First-principles data

| compound | space group | case | method | remark | DOS within ~0.4 eV of E_F [states/eV per atom] |
|---|---|---|---|---|---|
| Mg2Y3 | P4/mmm | neutral Mg vacancy (site 1 of 2), 40-atom cell | MS0 | - | 1.154 |
| Sc3GeN2 | P63/mmc | - | HSE03 | - | 0.196 |
| Ni5Ga3 | Cmmm | Pb atom occupying a Ga lattice site (Pb_Ga) (next to 4 Ga and 8 Ni), on 1 of 12 sublattice sites | r2SCAN+SOC | - | 0.484 |
| MgAu2Sn | P4/mmm | Li atom occupying an Au lattice site (Li_Au), on 1 of 16 sublattice sites | r2SCAN | - | 0.324 |
| Nb6MoRu | Pm-3 | Ti atom occupying a Nb lattice site (Ti_Nb), on 1 of 24 sublattice sites | OFR2 | - | 1.026 |
| Hf4Ni3P8 | P-4m2 | - | rev-vdW-DF2 | - | 0.412 |
| La2Ir2O7 | Fd-3m | F atom occupying an O lattice site (F_O) (next to 4 La), on 1 of 28 sublattice sites | HISS | - | 0.195 |
| rocksalt InAs | Fm-3m | Ag atom occupying an In lattice site (Ag_In), on 1 of 16 sublattice sites | HSE06 | doubtful: this method may have relaxed the cell to another structure than the given one | 0.363 |